We ran LDA (VWN) on CsPb<sub>2</sub>F<sub>5</sub> (I4/mmm) and found that its hole eff. mass (directional harmonic avg.) is 0.852 mₑ.